First-principles data

a dielectric-dependent hybrid + SOC gives the LaScO$_{3}$/La$_{0.5}$Bi$_{0.5}$Al$_{0.25}$Sc$_{0.75}$O$_{3}$ heterojunction, strained to La$_{0.5}$Bi$_{0.5}$Al$_{0.25}$Sc$_{0.75}$O$_{3}$ (001) (remark: this method failed a lab check: barrier for electrons) an electron barrier from the first layer into the second of -1.409 eV.
HSE06 + SOC gives the Zn$_{0.8125}$Mg$_{0.1875}$O/ZnO heterojunction, strained to GaN (10$\bar{1}$0) an electron barrier from the first layer into the second of -0.233 eV, a calculated first layer's gap of 2.847 eV and a calculated second layer's gap of 2.475 eV.
a dielectric-dependent hybrid + SOC predicts that the SrTiO$_{3}$/KTaO$_{3}$ heterojunction, strained to KTaO$_{3}$ (001) (remark: this method failed a lab check: barrier for electrons) has an electron barrier from the first layer into the second of 0.002 eV.
HSE06 + SOC predicts that In0.0625Ga0.9375As/Al0.125Ga0.875As on GaAs(001) has an electron barrier from the first layer into the second of 0.145 eV, a hole barrier from the first layer into the second of 0.103 eV, a calculated first layer's gap of 1.191 eV and a calculated second layer's gap of 1.439 eV.
HSE06 + SOC gives the AlP$_{0.5}$As$_{0.5}$/GaP$_{0.75}$As$_{0.25}$ heterojunction, strained to GaP (001) an electron barrier from the first layer into the second of 0.553 eV, a hole barrier from the first layer into the second of -0.418 eV, a calculated first layer's gap of 1.852 eV and a calculated second layer's gap of 1.987 eV.
HSE06 + SOC gives the CdTe0.5625S0.4375/Mg0.5625Cd0.4375Te heterojunction, strained to Mg0.5625Cd0.4375Te (001) an electron barrier from the first layer into the second of 0.841 eV, a hole barrier from the first layer into the second of 0.184 eV, a calculated first layer's gap of 1.152 eV and a calculated second layer's gap of 2.177 eV.
a dielectric-dependent hybrid + SOC predicts that the SrSnO3/Ca0.5Ba0.5ZrO3 heterojunction, strained to Ca0.5Ba0.5ZrO3 (001) (remark: this method failed a lab check: barrier for electrons) has an electron barrier from the first layer into the second of 1.609 eV.
a dielectric-dependent hybrid + SOC gives β-AlGaO3/β-In0.25Ga1.75O3 on β-Ga2O3(−201) an electron barrier from the first layer into the second of -0.885 eV, a calculated first layer's gap of 6.054 eV and a calculated second layer's gap of 4.871 eV.